formula  space group  case  functional  remark  result
the reaction Al(CH3CH(CH2)CH3)3Br* → Al(CH3CH(CH2)CH3)3* + Br* on Al/Sc-terminated Al3Sc(111)  -  -  optB88-vdW//rev-vdW-DF2  the same calculation in rev-vdW-DF2 missed its lab check; only an estimate, as no saddle converged  barrier height from the adsorbed reactant to the transition state 0.37 eV
AlB2  P6/mmm  r2SCAN structure  LAK + Boltzmann transport with a constant mean free path  the same calculation in r2SCAN missed its lab check  apparent carrier concentration from the magnitude of the mean Hall coefficient at 295 K 4.92 ×10²² cm⁻³; carrier Hall mobility normalised to a mean free path of 1 nm at 295 K 1.39 cm²/(V s)
O vacancy near the a-HfO₂/monolayer-MoS₂ interface  -  5.2 Å into the amorphous HfO2 from interface 1, at a site bonded to 4 Hf  r2SCAN+rVV10  one site in one model; one charge is only metastable; the same calculation in HSE06 missed its lab check  thermodynamic charge transition level ε(+1/0) relative to the valence band maximum of monolayer MoS₂ 2.24 eV
ALD surface step H₂* + Cl* → HCl* + H* on Rh(111) with 7.0 nm⁻² of preadsorbed Cl  -  1.01 nm² cell  optB88-vdW//rev-vdW-DF2  the same calculation in rev-vdW-DF2 missed its lab check on clean surfaces' barriers  activation energy Ea (reference: reactants adsorbed separately) 0.86 eV; reverse reaction barrier with respect to separately adsorbed products 0.95 eV
β-Si₃N₄  -  complex formed by an interstitial H atom and Al substituting for Si, in its lowest form at each charge  DFT-HSE06  not checked against measurements  lowest eigenvalue of the elastic dipole tensor in charge state 0 (positive for lattice expansion) 7.9 eV; second-largest principal component of the elastic dipole tensor for charge state 0 (positive if the defect expands the lattice) 10.7 eV; highest principal component of the elastic dipole tensor, P_max (charge state 0, positive for expansion of the host) 10.9 eV
zinc-blende InP  F-43m  interstitial P, charge 0, spin 1/2, about Cs symmetry, nucleus: In with 4 P at 2.52 to 2.57 Å, 4.12 Å from the atom with the most spin  DFT-HSE06  the isotropic part lacks core polarization  indium-115 isotropic HFC constant -38.2 MHz; anisotropic ¹¹⁵In hyperfine interaction constant b (A∥ = a + 2b) -1.67 MHz
reduced-density amorphous InGaZnO₄ (ρ = 5.53 g cm⁻³)  -  In atom (neighbours O at 2.11, 2.19, 2.21 and 2.38 Å; H at 2.10 Å; nearest metal Ga at 3.03 Å; 1.94 Å from the defect) with the most spin in its sphere at an O vacancy holding one H (charge 0; as H on metal; the missing O was bonded to 2 In and 1 Ga; nearest metals In at 1.9 Å, Ga at 2.0 Å, In at 2.2 Å, Zn at 3.9 Å and Zn at 3.9 Å)  DFT-r2SCAN  a learned potential made the glass; this form is never the stable one in HSE06  s-channel spin population in the atom's projector augmented-wave sphere 0.080 electrons; p component of the local spin magnetization in the PAW sphere 0.054 electrons; d contribution to the atomic spin moment inside the PAW sphere 0.008 electrons
clean AlN(0001̄)-(2×2) with Al adatoms  -  reaction GaCl(g) → GaCl* (adsorption of a growth species), 1.00 nm² cell  rev-vdW-DF2//r2SCAN+rVV10  not checked against measurements; a bond of the slab itself opens  energy of the adsorbed system relative to the separated surface and adsorbate -1.17 eV
TiSi₂  Cmcm  randomly distributed O interstitials, 12.1 per 100 lattice sites, atoms at rest, averaged over directions  PBEsol + Kubo-Greenwood  not checked against measurements; a cell changed shape, which a film might not allow  residual electrical resistivity 165 uOhm cm; specific residual resistivity of the defects ρ0/c 14 μΩ cm per % of sites
monoclinic HfO₂  -  complex formed by the O vacancy and In substituting for Hf, on the O site with 3 Hf neighbours at a mean 2.08 Å, net spin 0 μB at charge +1 and 1 μB at charge 0  DD-r2SCAN + one-dimensional multiphonon theory with HSE06 coupling  one charge is never the lowest (negative U); near or past the s-wave limit, so it only shows fast capture; such values missed their lab check badly, and real capture can be far faster  direct multiphonon-emission cross section for conduction-band electron capture at 300 K, q = +1 6.7e-16 cm²
thiophene adsorbed on α-cristobalite SiO2(101) with 4.9 single silanols per nm²  -  coverage 0.61 per nm², intact  r2SCAN+rVV10  -  slab deformation energy 0.09 eV; adsorbate strain energy (distortion/interaction analysis) 0.00 eV; interaction energy of adsorbate and substrate frozen in their adsorbed geometries -0.64 eV; ΔEc,nl on adsorption (nonlocal dispersion term) -0.23 eV
NH₂/NH₃-terminated GaN(0001) (3:1, one ligand on every top Ga) after NH₂-to-F exchange at 8.6 sites/nm²  -  1.05 nm² cell  r2SCAN+rVV10  from a provisional projection; the polar slab has an unscreened field  average F–Ga ICOHP of added F bonded to 1 Ga -6.82 eV; avg. F-Ga bond order from ICOBI, added F on 1 Ga 0.62
ZrO₂  P4₂/nmc  Mn substituting for Zr, with the pure elements as reservoirs  DFT-HSE06  a hybrid suits this metal reservoir poorly; not checked against measurements  E_form at the VBM (q = -1) 8.73 eV; E_form at the VBM (q = -2) 11.39 eV
bare Mo(110) surface  -  ordered monolayer of the alcohol C12H26O (R-OH → RO* + ½ H2, R = dodecyl), 4.77 molecules per nm², 1 per cell  BEEF-vdW on rev-vdW-DF2 geometries  this kind of calculation missed its lab check; such changes were mostly too negative  work function shift relative to the uncoated surface -2.03 eV
the gas-phase dissociation BiS⁺ → Bi + S⁺  -  -  ωB97M-V//ωB97X-D3(BJ)  not checked against measurements  dissociation energy at 0 K 5.84 eV
the aqueous conversion of [Bi(HO2)2(H2O2)(OH)] (distorted seesaw, singlet, ligand bound by 2 O and 1 OH, protonated at O ×3 and coordinated O) to [Bi(HO2)2(H2O2)(OH)(H2O)] (square pyramidal, singlet, ligand bound by 2 O and 1 OH, protonated at O ×3 and coordinated O)  -  balanced by liquid water; ligand, in any protonation state: peroxide  ωB97M-V/SMD//B3LYP-D4 with no outer waters  not checked against measurements  standard ΔG at 25 °C 13.0 kJ/mol